DFT results

O on N's site with added H near the interface of pseudomorphic Al0.25Ga0.75N on GaN(0001), 3.4 Å into the Al0.25Ga0.75N from interface 1, the Ga face, (0001), of GaN against Al0.25Ga0.75N | HSE06 (remark: one site in one model; its depth differs with its charge; not checked against measurements) | energy released on binding a free H atom when EF lies at the top of the GaN valence band 2.76 eV | binding energy relative to an isolated H atom with the Fermi level at midgap of GaN (positive = bound) 1.15 eV
MgO, Pt atom occupying a Mg lattice site (PtMg), net spin 1 μB at charge +1 and 2 μB at charge 0 | HSE06 (remark: a lower electronic state was found; such energies were too low in their lab check) | classical (Franck-Condon) emission energy for radiative electron capture at charge +1 1.47 eV | E_opt (vertical), electron photoionization to the conduction band from charge 0 4.83 eV | vertical emission energy for recombination of a valence band hole with the defect in charge state 0 1.71 eV | vertical absorption energy for exciting a valence band electron to the defect at charge +1 5.07 eV
4H-SiC, Rh in an interstitial position (Rhᵢ), 4H polytype, charge +1, spin 1, about C3v symmetry, nucleus: Si with 4 C at 1.85 to 1.88 Å, 4.0 Å from the atom with the most spin, mean of 3 alike | HSE06 (remark: the ground state is unsure; the isotropic part lacks core polarization) | isotropic part of the ²⁹Si hyperfine tensor -29.2 MHz | ²⁹Si dipolar hyperfine coupling T (A∥ = a_iso + 2T) -3.37 MHz
monoclinic Ga₂O₃, Li atom occupying a Ga lattice site (LiGa), charge -1, spin 1/2, on the Ga site with 4 O at a mean 1.84 Å, about Cs symmetry, nucleus: Ga with 4 O at 1.78 to 1.88 Å, 3.48 Å from the atom with the most spin, mean of 2 alike | r2SCAN on HSE06 geometries (remark: the isotropic part lacks core polarization; in a test radical the isotropic part was over 25% off the all-electron value) | ⁶⁹Ga isotropic hyperfine coupling -9.35 MHz | ⁶⁹Ga anisotropic hyperfine parameter b (A∥ = a + 2b) 0.34 MHz